Crystal & Space group & System & Theory & Remark & Result \\
\hline
K$_2$Cd$_2$STe$_2$ & #12 & - & DFT-HSE06 & - & theoretical largest eigenvalue gap in the neighborhood of the Fermi level 2.321 eV; theoretical E$_{LUMO}$ − E$_{HOMO}$ 2.321 eV \\
K4BeAs2 & R-3m & Te substituting for As, 1 in 8 & WC & doubtful: it includes the strain energy of another functional's geometry & substitutional energy -0.07 eV \\